Relaxed structures from a DFT study of the reaction In(CH3)3(g) → In(CH3)2* + CH3* (dissociative adsorption) at two bonded surface atoms (bare Ge and bare Ge) on otherwise H-covered Ge(110)

They can include metastable forms and reference structures, such as a clean host or a free molecule. Learned potentials proposed many of the starting structures, and made any amorphous part.

A slab (C3Ge60H31In), relaxed in r2SCAN+rVV10 with the first 24 atoms held:
95
Lattice="12.0007 0 0 0 11.3144 0 0 0 27.5" pbc="T T F"
H 0 0.889 6
H 4 0.889 6
H 8.001 0.889 6
H 2 3.354 6
H 6 3.354 6
H 10.001 3.354 6
H 0 6.546 6
H 4 6.546 6
H 8.001 6.546 6
H 2 9.011 6
H 6 9.011 6
H 10.001 9.011 6
Ge 0 0 7.257
Ge 4 0 7.257
Ge 8.001 0 7.257
Ge 2 4.243 7.257
Ge 6 4.243 7.257
Ge 10.001 4.243 7.257
Ge 0 5.657 7.257
Ge 4 5.657 7.257
Ge 8.001 5.657 7.257
Ge 2 9.9 7.257
Ge 6 9.9 7.257
Ge 10.001 9.9 7.257
Ge 4.007 1.414 9.237
Ge 7.994 1.412 9.241
Ge 11.996 1.415 9.236
Ge 2 2.817 9.23
Ge 6 2.833 9.237
Ge 9.996 2.826 9.237
Ge 0.001 7.077 9.23
Ge 4.002 7.073 9.241
Ge 8.001 7.074 9.236
Ge 2.004 8.485 9.233
Ge 6.002 8.486 9.239
Ge 10 8.489 9.239
Ge 0.009 0.009 11.231
Ge 4.01 0.002 11.231
Ge 7.994 0.004 11.243
Ge 6.001 4.24 11.232
Ge 9.994 4.245 11.225
Ge 2.007 4.258 11.21
Ge 4.007 5.665 11.248
Ge 7.996 5.663 11.228
Ge 11.996 5.659 11.22
Ge 2.009 9.906 11.216
Ge 5.995 9.883 11.243
Ge 10.002 9.912 11.228
Ge 4.036 1.405 13.234
Ge 7.993 1.424 13.237
Ge 11.995 1.424 13.23
Ge 2.027 2.808 13.223
Ge 10.002 2.836 13.22
Ge 6.006 2.861 13.246
Ge 7.997 7.062 13.23
Ge 11.993 7.11 13.182
Ge 2.004 8.497 13.206
Ge 5.984 8.462 13.246
Ge 9.975 8.503 13.22
Ge 3.961 7.027 13.285
Ge 2.18 4.585 14.873
Ge 5.959 4.315 15.203
Ge 10.026 4.267 15.186
Ge 8.013 5.636 15.202
Ge 0.029 5.661 15.163
Ge 1.985 9.909 15.182
Ge 5.995 9.899 15.215
Ge 9.995 9.923 15.198
Ge 3.993 11.283 15.209
Ge 7.989 11.299 15.204
Ge 11.999 11.303 15.195
Ge 4.093 5.907 15.556
H 0.007 0.893 16.442
H 3.98 0.883 16.449
H 6.034 3.375 16.424
H 10.067 3.383 16.445
H 0.091 6.578 16.398
H 8.058 6.564 16.427
H 1.958 8.98 16.402
H 10.005 9.019 16.445
H 7.987 0.876 16.459
H 6.008 9.005 16.469
H 2.993 3.934 18.122
H 1.621 5.069 18.091
H 3.78 9.263 18.102
H 6.448 5.207 18.312
In 3.973 6.513 18.388
H 6.71 6.96 18.409
C 2.57 4.833 18.576
H 2.231 8.667 18.733
C 6.095 6.133 18.766
C 3.314 8.554 18.79
H 2.37 4.62 19.629
H 6.233 6.053 19.847
H 3.635 8.813 19.801

A slab (C3Ge60H31In), relaxed in r2SCAN+rVV10 with the first 24 atoms held:
95
Lattice="12.0007 0 0 0 11.3144 0 0 0 27.5" pbc="T T F"
H 0 0.889 6
H 4 0.889 6
H 8.001 0.889 6
H 2 3.354 6
H 6 3.354 6
H 10.001 3.354 6
H 0 6.546 6
H 4 6.546 6
H 8.001 6.546 6
H 2 9.011 6
H 6 9.011 6
H 10.001 9.011 6
Ge 0 0 7.257
Ge 4 0 7.257
Ge 8.001 0 7.257
Ge 2 4.243 7.257
Ge 6 4.243 7.257
Ge 10.001 4.243 7.257
Ge 0 5.657 7.257
Ge 4 5.657 7.257
Ge 8.001 5.657 7.257
Ge 2 9.9 7.257
Ge 6 9.9 7.257
Ge 10.001 9.9 7.257
Ge 4.006 1.414 9.236
Ge 7.996 1.414 9.239
Ge 11.996 1.415 9.236
Ge 2 2.818 9.231
Ge 6.001 2.832 9.237
Ge 9.997 2.828 9.237
Ge 0.001 7.077 9.23
Ge 4.002 7.073 9.241
Ge 8.001 7.072 9.237
Ge 2.003 8.486 9.235
Ge 6.002 8.484 9.237
Ge 9.999 8.487 9.238
Ge 0.002 0.002 11.228
Ge 7.995 0.004 11.238
Ge 6.002 4.243 11.229
Ge 9.995 4.245 11.227
Ge 2.007 4.26 11.213
Ge 4.009 5.669 11.249
Ge 7.998 5.665 11.232
Ge 11.996 5.662 11.222
Ge 2.005 9.904 11.222
Ge 5.999 9.885 11.237
Ge 9.998 9.905 11.227
Ge 4.009 11.312 11.226
Ge 4.036 1.406 13.22
Ge 7.991 1.421 13.233
Ge 11.984 1.41 13.228
Ge 2.014 2.785 13.207
Ge 9.998 2.833 13.221
Ge 6.005 2.859 13.237
Ge 7.996 7.064 13.237
Ge 11.997 7.109 13.189
Ge 2.009 8.499 13.217
Ge 5.99 8.472 13.239
Ge 9.978 8.5 13.225
Ge 3.975 7.042 13.28
Ge 2.16 4.559 14.851
Ge 5.939 4.309 15.193
Ge 10.009 4.262 15.19
Ge 0.016 5.648 15.161
Ge 7.993 5.63 15.208
Ge 2 9.917 15.194
Ge 5.998 9.908 15.208
Ge 9.998 9.922 15.203
Ge 0.002 11.301 15.203
Ge 4.001 11.297 15.199
Ge 7.994 11.302 15.204
Ge 4.068 5.899 15.52
H 0.006 0.901 16.442
H 3.995 0.898 16.438
H 6.006 3.372 16.418
H 10.055 3.376 16.448
H 0.1 6.548 16.407
H 8.024 6.546 16.445
H 1.999 9.011 16.434
H 10.001 9.017 16.449
H 7.992 0.883 16.456
H 5.998 9.014 16.463
H 3.335 3.365 17.37
H 1.734 4.145 17.573
C 2.714 3.974 18.034
H 1.441 7.571 18.347
H 6.349 5.195 18.395
In 3.676 5.939 18.378
H 6.232 6.938 18.704
H 2.857 8.55 18.778
C 5.788 5.966 18.924
C 2.366 7.588 18.926
H 2.552 3.406 18.954
H 5.887 5.782 19.997
H 2.104 7.5 19.983

A slab (C3Ge60H31In), relaxed in r2SCAN+rVV10 with the first 24 atoms held:
95
Lattice="12.0007 0 0 0 11.3144 0 0 0 27.5" pbc="T T F"
H 0 0.889 6
H 4 0.889 6
H 8.001 0.889 6
H 2 3.354 6
H 6 3.354 6
H 10.001 3.354 6
H 0 6.546 6
H 4 6.546 6
H 8.001 6.546 6
H 2 9.011 6
H 6 9.011 6
H 10.001 9.011 6
Ge 0 0 7.257
Ge 4 0 7.257
Ge 8.001 0 7.257
Ge 2 4.243 7.257
Ge 6 4.243 7.257
Ge 10.001 4.243 7.257
Ge 0 5.657 7.257
Ge 4 5.657 7.257
Ge 8.001 5.657 7.257
Ge 2 9.9 7.257
Ge 6 9.9 7.257
Ge 10.001 9.9 7.257
Ge 4.007 1.414 9.236
Ge 7.995 1.414 9.239
Ge 11.996 1.415 9.236
Ge 2.001 2.818 9.232
Ge 6 2.833 9.238
Ge 9.997 2.828 9.237
Ge 0.001 7.077 9.23
Ge 4.002 7.072 9.242
Ge 8.001 7.072 9.235
Ge 2.004 8.485 9.235
Ge 6.002 8.484 9.237
Ge 9.999 8.487 9.237
Ge 0.003 0.002 11.227
Ge 7.994 0.005 11.238
Ge 6.001 4.243 11.232
Ge 9.995 4.245 11.226
Ge 2.007 4.26 11.214
Ge 7.997 5.664 11.229
Ge 11.996 5.662 11.221
Ge 2.006 9.905 11.221
Ge 5.999 9.885 11.237
Ge 9.998 9.907 11.226
Ge 4.01 11.313 11.226
Ge 4.009 5.669 11.252
Ge 4.038 1.406 13.222
Ge 7.991 1.421 13.234
Ge 11.984 1.41 13.227
Ge 2.014 2.783 13.208
Ge 9.998 2.832 13.219
Ge 6.007 2.861 13.243
Ge 7.997 7.065 13.231
Ge 11.996 7.111 13.186
Ge 2.008 8.499 13.215
Ge 5.99 8.471 13.239
Ge 9.978 8.502 13.222
Ge 3.974 7.042 13.285
Ge 2.16 4.557 14.85
Ge 5.94 4.314 15.2
Ge 10.013 4.263 15.187
Ge 7.998 5.631 15.2
Ge 0.017 5.651 15.156
Ge 1.997 9.917 15.192
Ge 5.998 9.906 15.209
Ge 9.998 9.921 15.202
Ge 0.001 11.301 15.202
Ge 4.001 11.295 15.199
Ge 7.994 11.3 15.204
Ge 4.064 5.899 15.526
H 0.005 0.901 16.441
H 3.995 0.895 16.439
H 6.013 3.384 16.43
H 10.056 3.38 16.447
H 0.104 6.549 16.404
H 8.041 6.557 16.43
H 1.994 9.009 16.431
H 10.003 9.015 16.446
H 7.993 0.882 16.457
H 5.999 9.012 16.464
H 3.225 3.342 17.377
H 1.643 4.165 17.564
C 2.615 3.972 18.032
H 6.397 5.851 18.12
In 3.641 5.9 18.396
H 1.445 7.592 18.435
H 2.919 8.547 18.696
C 2.412 7.611 18.939
H 2.431 3.413 18.953
C 5.739 5.807 18.99
H 5.938 4.872 19.515
H 5.99 6.641 19.647
H 2.236 7.594 20.017
